Computed values

V3MnO8 in Cm, monoclinic / r2SCAN meta-GGA / net spin moment 0.50 μ_B/atom